Calculated properties

1. Sr2MgSbO6 (Fm-3m): DFT-r2SCAN G 70.4 GPa, tensile modulus 179 GPa, Poisson's ratio ν 0.27, D_calc 5.43 g/cm³, K 132 GPa, universal anisotropy index (5G_V/G_R + K_V/K_R − 6) 0.09
2. NbRhRuSn (I-4m2, No. 119): DFT-r2SCAN (remark: metallic, and in good metals electrons carry most of the heat) B/G ratio 2.83, longitudinal acoustic velocity 5.55 km/s, transverse acoustic velocity 2.72 km/s, v_m 3.05 km/s, Debye temperature θ_D 360 K, lower limit of lattice thermal conductivity 0.96 W/mK